First-principles data

Within PBEsol+DMFT, TiSiC2 (space group #115) ([001] axis strained by +2%, remaining dimensions unchanged) is found to have a theoretical bandgap energy of 0.21 eV.
BaSO4 (space group #63) was studied in PET-MAD-S 1.6 (machine-learned potential), where its bulk modulus B_0 equals 48 GPa. In the lab, BaSO4 (barite, Pnma) shows a bulk modulus of 52.4 GPa (single crystal, 298 K, Reuss value from single-crystal elastic constants).
Within HSE06+D3(BJ), NbBSe (space group #166) is found to have an average DOS within approximately ±0.2 eV of the Fermi level of 0.171 states/eV per atom, a G_H of 79.63 GPa, a Young's modulus (Voigt–Reuss–Hill average) of 189.7 GPa, a c11 of 327.9 GPa, a c12 of 59.83 GPa and a c13 of 25.62 GPa.
Within r²SCAN, GaNbO4 (space group #82) (remark: doubtful) is found to have a conduction-band effective mass of 0.81 m_0.